Calculated properties

* Pb4SnS3Se2 [Imm2], (010) surface, 11.9 Å film: revTPSS EA 3.20 eV
* (100)-oriented Y3Sc2InN6 surface [C2/m], film 10.0 angstroms in thickness: r2SCAN+D3(BJ) EA 2.14 eV
* (010)-oriented InAl2N3 surface [Cc], film 4.9 angstroms in thickness: DFT (LDA) EA 4.32 eV
* Ba2MgO3 [C2/c], (001) surface, 12.5 Å film: HISS EA 1.04 eV
* CdZnS2 [Pmn21], (110) surface, 6.8 Å film: N12-SX EA 3.42 eV
* (100)-oriented stannite Cu2HgGeTe4 surface, film 15.3 angstroms in thickness: hybrid DFT (HSE06) EA 4.61 eV
* (110)-oriented Al2SiS surface [I-42d], film 3.9 angstroms in thickness: WC EA 3.78 eV
* Pd3V2S8 [P-3m1], sheet, 2 layers: rVV10 EA 5.44 eV
* (111)-oriented antifluorite K2Po surface, film 4.8 angstroms in thickness: DFT (PBEsol) EA 1.72 eV
* ZrS2IBr [P-1], nanosheet, 2 monolayers: HSE06+D3 EA 4.32 eV
* (010)-oriented ordered Sn0.5Ge0.25Si0.25 surface [Ama2], 12.1 Å slab, dangling bonds saturated with H: DFT (PBEsol) EA 4.18 eV
* (010)-oriented RbHS surface [P2_1/m], film 20.2 angstroms in thickness: PBEsol+D3(BJ) EA 1.59 eV
* (001)-oriented CsZnI3 surface [C2/m], film 12.3 angstroms in thickness: TASK EA 1.29 eV
* (11-20)-oriented CsBrF6 surface [R-3m], film 5.8 angstroms in thickness: hybrid DFT (HSE06) EA 3.73 eV
* SrTa2O6, (010) film, about 8 Å thick (on the ordered crystal's own axes), with Sb for the outermost Ta: optPBE-vdW EA 4.29 eV
* PdSnSe4, neutral Sn vacancy in a sheet, 36-atom cell: rev-vdW-DF2 EA 5.07 eV
* CuHfNS [R-3m], (11-20) surface, 9.0 Å film: r2SCAN+D3(BJ)-ATM EA 4.03 eV
* Hf3Zr2S2Se8 [Cm], nanosheet, 1 ML: HSEsol+SOC EA 4.96 eV
* KNaMoO2F4 [P4/nmm], (100) surface, 6.0 Å film: HISS EA 4.20 eV
* (100)-oriented Sr4BiTe2Br surface [I4/mmm], film 16.4 angstroms in thickness: AM05 EA 1.90 eV
* V2Se3, nanosheet: r2SCAN+SOC EA 5.13 eV
* (100)-oriented CdZn2STe2 surface [I-4m2], film 4.2 angstroms in thickness: DFT (PBEsol) EA 3.51 eV
* SnGe3 [Cmcm], (001) surface, 6.3 Å film, hydrogen-capped: optB88-vdW EA 3.94 eV
* (100)-oriented ZnO surface [Pnma], film 8.5 angstroms in thickness: r2SCAN+D3(BJ)-ATM EA 4.46 eV [observed: ZnO (P63mc): electron affinity 4.35 eV (approximate)]